NaAl2BiO6 [R3], lattice parameters set to NaTi2BiO6 values
functional: r2SCAN+D3(BJ)-ATM
calculated smallest direct gap: 0.962 eV

TeSe3O [P1]
functional: r2SCAN50
calculated band gap: 4.46 eV